Calculated properties

Compound & Space group & Method & Remark & Heat of formation [eV/atom] \\
\hline
Ca2In & I4/mmm & HSE06 & doubtful: it includes the strain energy of another functional's geometry & -0.3 \\
intermetallic Sc4NiPd2Zn & R-3m & r²SCAN & - & -0.7 \\
Fe4Sc2SiGeC2 & Amm2 & HSE06 & - & 0.1 \\
Zn4Cd4Se7Te & Pmm2 & PBEsol & - & -0.6 \\